First-principles data

GGA-PBEsol gives tetragonal YMnAs2 (P4/nmm, #129) a net spin moment of 0.47 μB per atom. rVV10 gives the (10-10) surface of TaNb2C3 (P-3m1) (11.0 Å film) (remark: doubtful: it includes the strain energy of another functional's geometry) a surface energy σ of 3.23 J/m².